HSE predicts that Rh3Cd2Sb (rhodium cadmium antimonide) [P-3m1] (fixed Rh3Zn2Sb cell) has a DOS near EF (about ±0.2 eV) of 0.384 states/eV per atom. MS2 gives the Sr-Zn-Ag compound SrZn3Ag2 [P6/mmm] (fixed SrAu3Ag2 cell) a DOS near EF (about ±0.2 eV) of 0.470 states/eV per atom. rSCAN predicts that Y4ZnSi3 (yttrium zinc silicide) [P4/mmm] has a DOS near EF (about ±0.2 eV) of 0.731 states/eV per atom. HSEsol gives Hf4O2AsTe [P-6m2] a DOS near EF (about ±0.2 eV) of 0.497 states/eV per atom. GGA-PBEsol gives TiCr2SiC4 [P3m1] a DOS near EF (about ±0.2 eV) of 0.407 states/eV per atom, an arithmetic mean of the Voigt and Reuss shear moduli of 65.92 GPa, an E_Hill of 178.8 GPa, a C11 of 336.0 GPa, a C12 of 202.9 GPa and a C13 of 140.2 GPa. PBEsol+SOC predicts that NbRh2Cu [P4/mmm] (on the lattice of ZrRh2Cu) has a DOS near EF (about ±0.2 eV) of 0.279 states/eV per atom and a mean Fermi velocity ⟨vF⟩ of 4.504 10⁵ m/s. HSE gives Sr2NbO4 (strontium niobium oxide) [I4/mmm] (pressurized to 20 GPa) a DOS near EF (about ±0.2 eV) of 0.252 states/eV per atom. WC gives the W-Pd compound WPd3 [I4/mmm] (pressurized to 5 GPa) a DOS near EF (about ±0.2 eV) of 0.647 states/eV per atom and a mean Fermi velocity ⟨vF⟩ of 3.966 10⁵ m/s. LDA+SOC gives the Mg-Y-Pd-Rh compound MgYPdRh [F-43m] (fixed MgYPdAg cell) a DOS near EF (about ±0.2 eV) of 0.498 states/eV per atom and a mean Fermi velocity ⟨vF⟩ of 4.608 10⁵ m/s. GGA-PBEsol predicts that ordered Ga0.25In0.75As [P-3m1] has a DOS near EF (about ±0.2 eV) of 0.413 states/eV per atom. OFR2 predicts that Ti2HfNbC4 (titanium hafnium niobium carbide) [P4mm] (fixed Ti2TaNbC4 cell) has a DOS near EF (about ±0.2 eV) of 0.238 states/eV per atom. r²SCAN predicts that La2AuAg3 [Pmm2] has a DOS near EF (about ±0.2 eV) of 0.783 states/eV per atom.